Computed values

HISS gives tetragonal Cd5NiTi2 (I4/mmm, no. 139) a DOS within ~0.2 eV of EF of 0.547 states/eV per atom.
AM05 gives CdRuNi2C (P4/mmm) a volume of 12 A^3/atom.
r²SCAN predicts that orthorhombic tungstia (Pbcn, no. 60) (at a pressure of 4 GPa) has a calculated direct band gap of 2.009 eV. Measurements on WO3 (P21/c) at ambient pressure find a smallest direct gap of 3.5 eV (direct optical gap, photoelectrochemical).
PET-OMAD-S (machine-learned potential) gives trigonal Br6SbSnTl (P312, no. 149) a ΔEf of -0.8 eV atom⁻¹.
GGA-PBEsol gives β-beryllium monoxide ((001) biaxial strain, ε = +0.5%) a calculated energy gap of 7.0 eV. When unstrained BeO (P63mc) is measured, the band gap is 10.6 eV.
SevenNet-0 (machine-learned potential) predicts that rhombohedral BaF6Re (R-3m, no. 166) (remark: without LO-TO splitting) has a highest Γ-point phonon frequency of 584 1/cm.
r²SCAN predicts that tetragonal BaS4SrTi (I4mm, no. 107) has a volume of 25 A^3/atom.
PBEsol+D3(BJ) predicts that orthorhombic Cd2SSeTe2Zn2 (Amm2, no. 38) (remark: doubtful: the differences between the cells may be largely numerical noise or rounding) has a harmonic mean of the directional hole effective masses of 0.181 mₑ.
HSE predicts that tetragonal Be2CdHgS4 (I-42m, no. 121) has a volume of 19 A^3/atom.
GGA-PBEsol predicts that triclinic NaO4Se (P-1, no. 2) (cell parameters taken from NaSO4) has an E_onset (α = 10 μm⁻¹) of 4.389 eV, a reflectivity R(λ = 589 nm) of 9.598 %, a refractive index n (λ = 589 nm) of 1.898, an optical extinction coefficient at a wavelength of 589 nm of 0.000, a refractive index n (λ = 193 nm) of 1.890 and an optical extinction coefficient at a wavelength of 193 nm of 0.556.
LDA gives monoclinic Ba2GeO14Si3Zn4 (Pm, no. 6) a calculated direct band gap of 3.245 eV.
r²SCAN predicts that BaPt3Si (P4/nmm) has a ΔEf of -0.8 eV atom⁻¹.